Calculated properties

## (201)-oriented Ti₃GeSi₅ surface [C2]
r2SCAN meta-GGA results
r2SCAN E_ads(N₂, molecular): -1.16 eV

## LuO(OH) [Amm2]
r2SCAN meta-GGA results
G-modulus: 61 GPa
Young's modulus: 157 GPa

## CdZnTe₂ [Pna2₁]
r2SCAN+rVV10 results
mean atomic volume: 31 Å^3/atom

## Ba₃Ni₆V₂O₈(AsO₄)₄ [P1], neutral Ni vacancy
r2SCAN+U results
net magnetic moment of the vacancy supercell relative to the pristine supercell: 0.00 Bohr magnetons

## AsS₇ [P1]
r2SCAN+rVV10 results
calculated band gap: 2.2 eV

## RbMgBi [P4/nmm]
r2SCAN+rVV10 results
K0: 22 GPa

## TlIn₅GaO₉F₃ [P1]
G0W0 from r2SCAN results
calculated smallest vertical QP gap minus fundamental QP gap (G₀W₀ without e–h interaction): 0.06 eV

## SrCaU₂O₈ [C2/m]
r2SCAN meta-GGA results
formation energy: -3.5 eV/atom